The (001) surface of Cd3SSe2 (Immm) (5.9 Å film) was studied in HSE06, where its calculated band gap equals 0.00 eV. Within HSE06@PBE, the (0001) surface of α-quartz SiO2 (P3121) (9.1 Å film) is found to have an electron affinity of 4.11 eV. In experiments on SiO2 (phase not stated), the electron affinity is 0.9 eV. Within r²SCAN, a neutral Znᵢ center in hexagonal ZnScSi (P-6m2) (36-atom cell, chemical potentials of the pure elements) (remark: doubtful) is found to have a formation energy of 1.87 eV. Within r²SCAN, a P_S center in trigonal In₄TeSe₂S (P3m1) (substitution level 1/4) (remark: doubtful: the moment doesn't fit the electron count, so bands are partly filled on this k-mesh) is found to have a net spin moment of the cell of 0.754 μB and a largest spin moment on one atom of 0.108 μB. A two-dimensional (2D) nanosheet of 2H-WSSe (P6₃mc) (1 monolayer) was studied in PBE (remark: doubtful), where its ionization potential equals 5.04 eV. Within PET-OMat-S (machine-learned potential), trigonal Ag₂Li (P-3m1) is found to have a formation energy of -0.13 eV/atom. Within r2SCAN+D3(BJ)-ATM, AlIn2Ga5As8 (I-4m2) is found to have a formation energy of -0.43 eV/atom. A neutral v_Al center (6-fold site) in trigonal Al₃Pt₂ (P-3m1) (cell size N_atoms = 45) was studied in PBE, where its density of states within about 0.4 eV of the Fermi level equals 0.226 states/eV per atom. Within PBEsol, a sheet of Pd2TeSe3 (remark: doubtful) is found to have an ionization potential of 5.26 eV. Cs2H2SeSO8 (Pc) was studied in PBEsol, where its mean distance from S to its 4 nearest neighbours equals 1.496 Å and its mean distance from Se to its 4 nearest neighbours equals 1.674 Å. a (110)-oriented cubic HgTe surface (F-43m) (6.9 Å thick film) was studied in PW91, where its ionization potential equals 4.82 eV. Measurements on HgTe (F-43m) find an ionisation energy of 5.5 eV (photoelectric threshold). A Ge_Ga center (site 1 of 4) in triclinic AlGaP₂ (P1) (substitution level 1/8) was studied in PET-MAD-S 1.6 (machine-learned potential), where its substitution energy equals 1.06 eV.